Calculated properties

When tetragonal NiFeZr6 [#139] is calculated with optPBE-vdW, the density of states N(E) averaged over approximately E_F ± 0.2 eV is 1.068 states/eV per atom, the spin polarization near E_F is -2.98 % and the maximum spin magnetic moment on a single atom is 0.710 μB.
We ran MS-B86bl on MnCo2Tl3 [P4/mmm] and found that its density of states N(E) averaged over approximately E_F ± 0.2 eV is 0.808 states/eV per atom, its spin polarization near E_F is -59.79 % and its maximum spin magnetic moment on a single atom is 3.697 μB.
We ran r²SCAN on tetragonal Pt6TiLi [#123] and found that its density of states N(E) averaged over approximately E_F ± 0.2 eV is 0.753 states/eV per atom.
When tetragonal W5Ti4 [#139] is calculated with r²SCAN+SOC, the density of states N(E) averaged over approximately E_F ± 0.2 eV is 1.158 states/eV per atom.
We ran PBEsol on rhombohedral LaYSbBi [#160] (+1% [11-20] uniaxial strain) and found that its density of states N(E) averaged over approximately E_F ± 0.2 eV is 0.164 states/eV per atom, its avg. Fermi velocity v_F is 6.020 10⁵ m/s, its strain energy is 0.593 meV atom⁻¹ and its tension-positive uniaxial stress is 0.594 GPa.
When trigonal Ru3Nb3Ge2Si [#157] is calculated with PBEsol, the density of states N(E) averaged over approximately E_F ± 0.2 eV is 0.612 states/eV per atom.
We ran optB86b-vdW on monoclinic Ge3S4Te2 [#12] and found that its density of states N(E) averaged over approximately E_F ± 0.2 eV is 0.200 states/eV per atom.
When Sc2GeO2 [I4/mmm] is calculated with BEEF-vdW, the density of states N(E) averaged over approximately E_F ± 0.2 eV is 0.290 states/eV per atom.
We ran HSE06 on monoclinic ScC2 [#12] and found that its density of states N(E) averaged over approximately E_F ± 0.2 eV is 0.066 states/eV per atom.
We ran v2-sregTM on tetragonal GaZnTiZr [#119] and found that its density of states N(E) averaged over approximately E_F ± 0.2 eV is 0.807 states/eV per atom and its avg. Fermi velocity v_F is 3.112 10⁵ m/s.
We ran LDA on TaNbS4 [P2/m] and found that its density of states N(E) averaged over approximately E_F ± 0.2 eV is 0.490 states/eV per atom.
When monoclinic Au4Cu5Ti [#12] is calculated with AM05, the density of states N(E) averaged over approximately E_F ± 0.2 eV is 0.387 states/eV per atom.